According to DFT (r2SCAN), an In atom (bonded to 5 O; 3.96 Å from the defect) at interstitial H (charge +1; as a hydroxyl; nearest metals In at 2.7 Å, In at 2.7 Å, In at 2.8 Å, In at 3.0 Å and In at 3.1 Å) in amorphous In-Ga-Zn oxide (In:Ga:Zn = 4:1:1) (remark: not checked against measurements; a learned potential made the glass; the structure isn't a minimum in HSE06; includes a lasting rearrangement of the glass; without the cell's charged background, about 0.2 eV higher per unit of positive charge; with the core hole its sign may differ) has an initial-state contribution to the In 1s binding energy shift from the average over In atoms in the defect-free film of 0.42 eV and a defect-induced initial-state shift in the In 1s binding energy of the same atom of 0.12 eV.
According to DFT (r2SCAN), an In atom (bonded to 6 O; 2.73 Å from the defect) at interstitial H (charge -1; as a hydroxyl; nearest metals In at 2.6 Å, In at 2.7 Å, In at 2.8 Å, In at 2.9 Å and In at 2.9 Å) in In-Zn-O in the amorphous phase (In:Zn at. ratio 5:1) (remark: not checked against measurements; a learned potential made the glass; it may ionize in a larger cell; metals trap two of the electrons, and in HSE06 such forms are almost never as stable as charge +1; includes a lasting rearrangement of the glass; without the cell's charged background, about 0.2 eV higher per unit of positive charge; with the core hole its sign may differ) has an initial-state contribution to the In 1s binding energy shift from the average over In atoms in the defect-free film of 0.33 eV and a defect-induced initial-state shift in the In 1s binding energy of the same atom of -0.02 eV.